We ran r²SCAN on HSE06 geometries on F on C's site next to Ga on Si's site in 4H-SiC [P63mc] (4H polytype, charge +1, spin 1/2, on the hexagonal site of Si and the quasi-cubic site of C, about C1 symmetry, nucleus: C with 4 Si at 1.85 to 1.89 Å, 1.85 Å from the atom with the most spin) (remark: this charge is never the stable one) and found that its net spin on the atom (in its Voronoi cell) is 0.034 electrons. We ran r²SCAN on HSE06 geometries on Ti on Hf's site next to interstitial N in monoclinic HfO2 [P21/c] (charge 0, spin 1/2, about C1 symmetry, nucleus: O with 1 Ti at 1.94 Å and 2 Hf at 2.05 to 2.11 Å, 2.94 Å from the atom with the most spin) (remark: this charge is never the stable one) and found that its net spin on the atom (in its Voronoi cell) is 0.017 electrons. We ran PBEsol on HSE06 geometries on the Cr-In pair (Cr<sub>i</sub>–In<sub>Si</sub>) in silicon (charge +1, spin 2, about Cs symmetry, nucleus: Cr with 9 Si at 2.52 to 2.85 Å and 1 In at 2.61 Å, part of the defect and with the most spin) and found that its net spin on the atom (in its Voronoi cell) is 3.103 electrons. When Cr on Ga's site in zinc-blende GaP [F-43m] (charge 0, spin 3/2, about C3v symmetry, nucleus: Ga with 4 P at 2.35 to 2.36 Å, 3.81 Å from the atom with the most spin, mean of 3 alike) is calculated with DD-PBE0 on HSE06 geometries, the net spin on the atom (in its Voronoi cell) is 0.006 electrons. When P on Ge's site next to a vacancy of Ge in diamond-cubic Ge [Fd-3m] (at the measured lattice, charge -2, spin 1/2, about Cs symmetry, nucleus: P with 3 Ge at 2.38 Å, part of the defect, 3.62 Å from the atom with the most spin) is calculated with PBEsol on HSE06 geometries (remark: probably depends on the cell's size; sensitive to the k-mesh), the net spin on the atom (in its Voronoi cell) is 0.006 electrons. We ran DFT-HSE06 on Si on the La site (Si<sub>La</sub>) in hexagonal lanthana (charge 0, spin 1/2, about Cs symmetry, nucleus: La with 7 O at 2.33 to 2.76 Å, 3.86 Å from the atom with the most spin, mean of 2 alike) (remark: this charge is never the stable one; probably depends on the cell's size) and found that its net spin on the atom (in its Voronoi cell) is 0.005 electrons, its net d spin on the atom (in its PAW sphere) is 0.003 electrons and its net f spin on the atom (in its PAW sphere) is 0.002 electrons. We ran PBEsol on HSE06 geometries on the vacancy-W pair (Va<sub>O</sub>–W<sub>Hf</sub>) in ordered Hf<sub>0.5</sub>Zr<sub>0.5</sub>O<sub>2</sub> [No. 7] (polar orthorhombic phase, Hf and Zr in alternate (001) planes, charge 0, spin 1, on the O site with 2 Hf and 2 Zr at a mean 2.19 Å, about C1 symmetry, nucleus: Hf with 7 O at 2.05 to 2.25 Å, 3.49 Å from the atom with the most spin) and found that its net spin on the atom (in its Voronoi cell) is 0.007 electrons. We ran r²SCAN on HSE06 geometries on a Ti interstitial defect (Ti<sub>i</sub>) in gallium(III) arsenide (charge +1, spin 3/2, about Td symmetry, nucleus: Ga with 4 As at 2.39 to 2.53 Å and 1 Ti at 2.63 Å, 2.63 Å from the atom with the most spin, mean of 4 alike) and found that its net spin on the atom (in its Voronoi cell) is 0.053 electrons. When the Ga-Ga pair (Ga<sub>Si</sub>–Ga<sub>Si</sub>) in zinc blende Si<sub>0.5</sub>Ge<sub>0.5</sub> (an ordered alloy, charge -1, spin 1/2, about C2v symmetry, nucleus: Si with 4 Ge at 2.39 to 2.41 Å, 4.58 Å from the atom with the most spin, mean of 4 alike) is calculated with r²SCAN on HSE06 geometries (remark: the cell is far too small for this state), the net spin on the atom (in its Voronoi cell) is 0.004 electrons. When interstitial Rh in β-Si3N4 [P63/m] (charge 0, spin 1/2, about C1 symmetry, nucleus: Si with 4 N at 1.74 to 1.76 Å, 2.52 Å from the atom with the most spin) is calculated with PBEsol on HSE06 geometries, the net spin on the atom (in its Voronoi cell) is -0.005 electrons. When Ru on C's site in C [Fd-3m] (charge -1, spin 1/2, about C3v symmetry, nucleus: Ru with 12 C at 1.81 to 2.58 Å, part of the defect and with the most spin) is calculated with DFT-HSE06, the net spin on the atom (in its Voronoi cell) is 0.318 electrons, the net s spin on the atom (in its PAW sphere) is 0.002 electrons, the net p spin on the atom (in its PAW sphere) is 0.068 electrons, the net d spin on the atom (in its PAW sphere) is 0.223 electrons and the net f spin on the atom (in its PAW sphere) is -0.001 electrons. When Cu on the Sn site (Cu<sub>Sn</sub>) in tetragonal rutile stannic oxide (charge 0, spin 3/2, about C2v symmetry, nucleus: Sn with 6 O at 2.05 to 2.08 Å, 3.58 Å from the atom with the most spin, mean of 2 alike) is calculated with PBEsol on HSE06 geometries (remark: the ground state is unsure), the net spin on the atom (in its Voronoi cell) is 0.002 electrons. We ran PBEsol on HSE06 geometries on the F-Cl pair (F<sub>i</sub>–Cl<sub>O</sub>) in monoclinic zirconium dioxide (charge +1, spin 1/2, on the O site with 3 Zr at a mean 2.09 Å, about C1 symmetry, nucleus: F with 3 Zr at 2.19 to 2.50 Å, 1 O at 2.40 Å and 1 Cl at 2.49 Å, part of the defect, 3.96 Å from the atom with the most spin) (remark: this charge is never the stable one) and found that its net spin on the atom (in its Voronoi cell) is 0.011 electrons. When the La-La pair (La<sub>Hf</sub>–La<sub>Hf</sub>) in hafnon (hafnium orthosilicate) (charge 0, spin 1, about C1 symmetry, nucleus: La with 8 O at 2.27 to 2.52 Å, part of the defect, 6.05 Å from the atom with the most spin) is calculated with DD-PBE0 on HSE06 geometries (remark: the defect's images may have set the spin's place), the net spin on the atom (in its Voronoi cell) is 0.014 electrons. We ran DD-PBE0 on HSE06 geometries on Pt on the Al site (Pt<sub>Al</sub>) in sapphire (aluminum oxide) (charge +2, spin 1/2, about C1 symmetry, nucleus: Pt with 6 O at 1.90 to 1.98 Å, part of the defect and with the most spin) and found that its net spin on the atom (in its Voronoi cell) is 0.380 electrons. We ran r²SCAN on HSE06 geometries on the In-Fe pair (In<sub>Ga</sub>–Fe<sub>Ga</sub>) in gallium(III) nitride (charge 0, spin 5/2, about Cs symmetry, nucleus: Fe with 4 N at 1.95 to 1.98 Å, part of the defect and with the most spin) and found that its net spin on the atom (in its Voronoi cell) is 3.986 electrons.